crystal  system  functional  remark  result
OH/H-terminated Si(100)-(2×1) (one of each per dimer, all OH on the same side of the dimer row)  reaction Si-H* + MoCl5 → Si-MoCl4* + HCl, 1.18 nm² supercell  rev-vdW-DF2//r2SCAN+rVV10  r2SCAN+rVV10 missed its lab check on barriers; a lower path may exist; a lower, reacted state exists; includes a surface proton's move  activation barrier (from the adsorbed state) 1.47 eV
Si0.5Ge0.5(100), with OH on each dimer's Si and H on its Ge, on alternate sides of the row  reaction O-H* + MoO2Cl2 → O-MoOCl2(OH)*, 1.22 nm² cell  rev-vdW-DF2//r2SCAN+rVV10  r2SCAN+rVV10 missed its lab check on barriers; a lower, reacted state exists; one random arrangement of the alloy  activation barrier (from the adsorbed state) 0.87 eV
clean TiN(100) surface  reaction Mo(CO)6 → Mo(CO)5* + CO* at a full inhibitor layer of benzenethiol (bound by PhSH → C6H5S* + ½ H2; 2.8 per nm²), 1.78 nm² supercell  r2SCAN+rVV10  not checked against measurements; from a constrained structure, not a true saddle; its electronic state is in doubt; the inhibitors move aside, over an unknown barrier  activation barrier (from the adsorbed state) 1.39 eV
m-ZrO2(-111) hydroxylated with 4.5 bridging OH nm⁻²  reaction Ru(acac)3 → Ru(acac)2* + acac* (Ru(acac)3 = tris(acetylacetonato)ruthenium), 1.33 nm² supercell  optB88-vdW//r2SCAN+rVV10  r2SCAN+rVV10 missed its lab check on barriers; a lower, reacted state exists  activation barrier (from the adsorbed state) 0.87 eV
amorphous WO3 with 4.1 OH per nm² (a model of tungsten's native oxide)  reaction Mo(cht)(CO)3 → C10H7MoO3* + H* (by C-H scission; Mo(cht)(CO)3 = tricarbonyl(cycloheptatriene)molybdenum), 1.46 nm² cell  rev-vdW-DF2//r2SCAN+rVV10  r2SCAN+rVV10 missed its lab check on barriers; a higher saddle may lie on the way; an unconfirmed saddle; one patch of a glass that a learned potential made  activation barrier (from the adsorbed state) 2.11 eV; transition-state energy (relative to the separated reactants) 1.31 eV
a-HfO2 slab with 6.7 surface OH per nm²  reaction O-H* + Hf(OtBu)4 → O-Hf(OtBu)3* + tBuOH (Hf(OtBu)4 = tetrakis(tert-butoxo)hafnium) at a full inhibitor layer of (dimethylamino)trimethylsilane (bound by SiMe3(NMe2) + H* → SiC3H9* + C2H7N; 2.5 per nm²), 1.19 nm² supercell  HSE06-D3(BJ)//r2SCAN+rVV10  not checked against measurements; a surface atom is drawn up, over an unknown barrier; an unconfirmed saddle; crowded by its periodic images; one patch of a glass that a learned potential made; the top may be a constrained point on the way into the layer  activation barrier (from the adsorbed state) 1.63 eV
bare Ru(0001)  reaction [C5H14NSi]* + Hf(OiPr)4 → OiPr* + [C5H14NSi]Hf(OiPr)3* (Hf(OiPr)4 = tetraisopropoxohafnium) at a full inhibitor layer of (dimethylamino)trimethylsilane (bound by SiMe3(NMe2) → SiC5H14N* + ½ H2; 1.9 per nm²), 1.57 nm² cell  optB88-vdW//r2SCAN+rVV10  not checked against measurements; an unconfirmed saddle  activation barrier (from the adsorbed state) 2.25 eV
clean W(110) surface  reaction C4H11Si* → C4H9* + H2Si* at a full inhibitor layer of butylsilane (bound by SiH3(nBu) → SiC4H11* + ½ H2; 4.7 per nm²), 1.48 nm² supercell  r2SCAN+rVV10  this method missed its lab check on layers' densities and losses; a higher saddle may lie on the way  activation barrier 2.19 eV
clean Co(0001) surface  reaction Ru(EtCp)2 → Ru(EtCp)* + EtCp* (Ru(EtCp)2 = bis(ethylcyclopentadienyl)ruthenium) at a full inhibitor layer of bis(dimethylamino)dimethylsilane (bound by SiMe2(NMe2)2 → SiC6H17N2* + ½ H2; 0.7 per nm²), 1.47 nm² supercell  r2SCAN+rVV10  not checked against measurements; from a constrained structure, not a true saddle; the inhibitors move aside, over an unknown barrier  activation barrier (from the adsorbed state) 0.51 eV
amorphous-like RuO2 layer on Ru(0001) with 3.8 surface OH per nm² (modelling Ru's native oxide)  reaction C2H3O2* + H2O → AcOH + OH* at a full inhibitor layer of acetic acid (bound by AcOH + OH* → C2H3O2* + H2O; 3.8 per nm²), 1.57 nm² supercell  optB88-vdW//r2SCAN+rVV10  r2SCAN+rVV10 missed its lab check on layers' densities and losses; its electronic state is in doubt; one patch of a glass that a learned potential made; other bonds change too  activation barrier (from the adsorbed state) 1.44 eV; transition-state energy (relative to the separated reactants) 0.28 eV; reaction energy (from the separated reactants to the separated products) 1.00 eV
clean Mo(110) surface  reaction C5H13O2Si* + H2 → C5H14O2Si + H* at a full inhibitor layer of trimethoxy(propyl)silane (bound by Si(nPr)(OMe)3 → SiC5H13O2* + CH2O* + ½ H2; 2.0 per nm²), 1.54 nm² supercell  optB88-vdW//r2SCAN+rVV10  r2SCAN+rVV10 missed its lab check on layers' densities and losses; a lower path may exist; an unconfirmed saddle; the saddle may be that of another motion  activation barrier (from the adsorbed state) 0.99 eV; transition-state energy (relative to the separated reactants) 0.92 eV
α-cristobalite SiO2(101) with a surface NH2 density of 4.9 nm⁻²  reaction Mo(CO)6 → Mo(CO)5* + CO, 1.63 nm² supercell  rev-vdW-DF2//r2SCAN+rVV10  r2SCAN+rVV10 missed its lab check on barriers; the slab has a lower form; the surface is metastable, as it has a lower form  activation barrier (from the adsorbed state) 1.08 eV; transition-state energy (relative to the separated reactants) 0.70 eV
product state of Ru(chd)(CO)3 → Ru(chd)(CO)2* + CO on amorphous Ta2O5 with 4.7 OH per nm²  reaction Ru(chd)(CO)2* + H2 → Ru(chd)(CO)(H2)* + CO, 1.27 nm² supercell  HSE06-D3(BJ)//r2SCAN+rVV10  not checked against measurements; one patch of a glass that a learned potential made; the ligand could probably leave far faster unaided; the precursor's own reaction is doubtful; the slab has a lower form  activation barrier (from the adsorbed state) 1.67 eV; transition-state energy (relative to the separated reactants) 1.55 eV
bare NiAl(110)  reaction Hf(OtBu)4 → Hf(OtBu)3* + OtBu* (Hf(OtBu)4 = tetrakis(tert-butoxo)hafnium), 0.92 nm² cell  optB88-vdW//r2SCAN+rVV10  r2SCAN+rVV10 missed its lab check on barriers; crowded by its periodic images; the saddle may be that of another motion  activation barrier (from the adsorbed state) 1.24 eV; transition-state energy (relative to the separated reactants) -0.86 eV
bare Cu(111)  reaction Si(OH)(OtBu)3 → C12H27O4Si* + H* (by C-H scission; Si(OH)(OtBu)3 = tris(tert-butoxy)(hydroxy)silane), 1.48 nm² cell  RPBE//r2SCAN+rVV10  r2SCAN+rVV10 missed its lab check on barriers  activation barrier (from the adsorbed state) 1.96 eV; transition-state energy (relative to the separated reactants) 2.75 eV
clean Pt(111) surface  reaction Ru(EtCp)(NC4H4) → Ru(NC4H4)* + EtCp* (Ru(EtCp)(NC4H4) = (ethylcyclopentadienyl)(pyrrolyl)ruthenium), 1.07 nm² supercell  rev-vdW-DF2//r2SCAN+rVV10  r2SCAN+rVV10 missed its lab check on barriers; a lower, reacted state exists; crowded by its periodic images; its electronic state is in doubt  activation barrier (from the adsorbed state) 0.99 eV
OH-terminated a-MoO3 (4.1 OH/nm²) as a model for molybdenum native oxide  reaction C6H11* + H2 → C6H12 + H* at a full inhibitor layer of 3-hexyne (bound by hexyne + H* → C6H11*; 2.7 per nm²), 1.46 nm² supercell  optB88-vdW//r2SCAN+rVV10  r2SCAN+rVV10 missed its lab check on layers' densities and losses; one patch of a glass that a learned potential made  activation barrier (from the adsorbed state) 1.72 eV; transition-state energy (relative to the separated reactants) 1.57 eV; reaction energy (from the separated reactants to the separated products) 0.18 eV
AlN(0001), with NH2 on three in four of the top Al atoms and NH3 on the rest, carrying the product of Mo(PhEt)2 → Mo(PhEt)* + PhEt  reaction Mo(PhEt)* + H2 → MoH(PhEt·H)*, 1.00 nm² supercell  HSE06-D3(BJ)//r2SCAN+rVV10  not checked against measurements; a higher saddle may lie on the way; a lower path may exist; its electronic state is in doubt; the adsorbed and transition states count from slightly different forms of the surface; the polar slab has an unscreened field; the precursor's own reaction is doubtful; the reference surface relaxed to a lower form  activation barrier (from the adsorbed state) 0.76 eV
bare cubic TaN(100), distorted  reaction butanal → C4H7O* + H* (by C-H scission, with the H going to the surface's N), 1.54 nm² cell  rev-vdW-DF2//r2SCAN+rVV10  r2SCAN+rVV10 missed its lab check on barriers; a bond of the adsorbed molecule is much longer than in the gas; its electronic state is in doubt; the ideal slab's distortion is peculiar to this cell  activation barrier (from the adsorbed state) 1.17 eV
native cobalt oxide, modelled as wurtzite CoO(0001) with 5.7 bridging OH/nm²  reaction O-H* + HfCp2Me2 → O-Hf(C5H5)Me2* + CpH (HfCp2Me2 = bis(cyclopentadienyl)dimethylhafnium), 1.40 nm² supercell  optB88-vdW//r2SCAN+rVV10  r2SCAN+rVV10 missed its lab check on barriers; a lower path may exist; this method nearly closes the oxide's gap  activation barrier (from the adsorbed state) 1.00 eV; transition-state energy (relative to the separated reactants) 0.13 eV
hydroxylated h-La2O3(0001) with 10.0 OH nm⁻²  reaction O-H* + HfCp(NMe2)3 → O-Hf(NMe2)3* + CpH (HfCp(NMe2)3 = (cyclopentadienyl)tris(dimethylamido)hafnium), 1.20 nm² supercell  r2SCAN+rVV10  this method missed its lab check on barriers; a lower path may exist; includes a rearrangement of the surface; other bonds change too; the slab has a lower form; the surface has many forms, and lower ones may exist  activation barrier (from the adsorbed state) 0.72 eV
Cu2O(100), 5.6 bridging OH per nm², as native-oxide model for Cu, with O-MoOF3* from MoOF4 + O-H* → O-MoOF3* + HF  reaction MoOF3* + H2 → MoHOF2* + HF, 1.43 nm² supercell  r2SCAN+rVV10  not checked against measurements; the precursor's own reaction is doubtful  activation barrier (from the adsorbed state) 1.10 eV; transition-state energy (relative to the separated reactants) 1.00 eV; reaction energy (from the separated reactants to the adsorbed products) 0.90 eV; reaction energy (from the separated reactants to the separated products) 1.40 eV; desorption energy of the gaseous product 0.50 eV
amorphous TiO2 with 4.1 OH per nm², carrying the product of O-H* + Ru(chd)(CO)3 → O-Ru(CO)3(chd·H)*  reaction Ru(CO)3(chd·H)* + H2 → RuH(CO)3(chd·H)* + H* (with that H on an atom that held the fragment), 1.46 nm² cell  optB88-vdW//r2SCAN+rVV10  not checked against measurements; one patch of a glass that a learned potential made; the saddle may be that of another motion  activation barrier (from the adsorbed state) 1.14 eV; transition-state energy (relative to the separated reactants) 1.01 eV